Computed values

formula, case, functional, remark, molecular adsorption energy (negative if bound) [eV]
amorphous SiO2 with 4.1×10¹⁴ OH/cm², "bis(cyclopentadienyl)ruthenium adsorbed on a full inhibitor layer of trimethoxy(propyl)silane (bound by Si(nPr)(OMe)3 + H* → SiC5H13O2* + CH4O; 2.8 per nm²), 1.45 nm² cell", rev-vdW-DF2//r2SCAN+rVV10, not checked against measurements; one patch of a glass that a learned potential made; the slab has a lower form, -0.48
amorphous Si3N4 with 4.3×10¹⁴ cm⁻² NH2 and 4.3×10¹⁴ cm⁻² NH, "HfCl4 adsorbed on a full inhibitor layer of butanal (bound by butanal → C4H8O*; 0.9 per nm²), 1.16 nm² cell", rev-vdW-DF2//r2SCAN+rVV10, not checked against measurements; one patch of a glass that a learned potential made; the slab has a lower form, -1.64
bare Ru(0001), "isopropanol adsorbed, 1.01 nm² cell", r2SCAN+rVV10, -, -1.09
bare copper(111), "Hf(NO3)4 adsorbed, 0.88 nm² cell", RPBE//r2SCAN+rVV10, not checked against measurements; the adsorbed molecule has a nearly broken bond, 1.42
bare TiN(100), "1,3-diisopropylimidazol-2-ylidene adsorbed, 1.16 nm² cell", RPBE//r2SCAN+rVV10, not checked against measurements; crowded by its periodic images, 0.11
amorphous Al2O3 with 7.2×10¹⁴ OH/cm², "Mo(CO)6 adsorbed on a full inhibitor layer of butanoic acid (bound by nPrCOOH + OH* → C4H7O2* + H2O; 4.5 per nm²), 1.11 nm² cell", HSE06-D3(BJ)//r2SCAN+rVV10, not checked against measurements; one patch of a glass that a learned potential made; the slab has a lower form, -0.51
bare W(110), "HfCl4 adsorbed on a full inhibitor layer of methanethiol (bound by MeSH → CH3S* + ½ H2; 8.1 per nm²), 1.48 nm² cell", rev-vdW-DF2//r2SCAN+rVV10, not checked against measurements, -0.39